Calculated properties

PbSnSeS, two-dimensional structure / DFT (PBE) (remark: doubtful) / ionization energy: 4.2 eV
tetragonal Li4CaN2 (I4_1/amd) / MACE-MPA-0+D3(BJ) (machine-learned potential) / formation energy: -0.6 eV/atom
(110) L10 NiFe surface (P4/mmm), thickness t = 7.0 Å / DFT (PBEsol) / mean distance to the nearest neighbour: 2.429 Å / distance between the film's outermost nuclei: 5.205 Å / shortest distance between two atoms: 2.420 Å
(001) alpha-MoGe2 surface, thickness t = 8.5 Å / DFT (PBEsol) / surface energy: 2.4 J/m2
Cr2GaC MAX phase, neutral Ga vacancy, supercell of 32 atoms / DFT (r2SCAN) / density of states within about 0.4 eV of the Fermi level: 0.767 states/eV per atom
tetragonal In2AlAs3 (I-4m2) / DFT (PBE) / density: 4.863 g/cm³ / mean distance to the nearest neighbour: 2.586 Å / mean distance from Al to its 4 nearest neighbours: 2.517 Å
monoclinic ordered Mg0.5Cd0.25Zn0.25O (Pm) / DFT (PBEsol) / elastic Debye temperature: 392.6 K
Sn3GeTeS3Se4, sheet / DFT (PBEsol) / electron affinity: 5.5 eV
(100) monoclinic RuNiGe2 surface (P2_1), thickness t = 14.1 Å / DFT (PBEsol) / density of states within about 0.2 eV of the Fermi level: 0.432 states/eV per atom
(0001) rhombohedral W4Re surface (R-3m), thickness t = 9.1 Å / DFT (PBEsol) / work function: 4.1 eV
orthorhombic ordered In0.75Ga0.25As (Amm2), neutral As vacancy (next to 1 Ga and 3 In), supercell of 32 atoms / r2SCAN+D3(BJ)-ATM (remark: doubtful) / net spin moment of the cell: 0.259 μB / largest spin moment on one atom: 0.022 μB
BiScSTe2, sheet / DFT (r2SCAN) (remark: doubtful) / ionization energy: 6.2 eV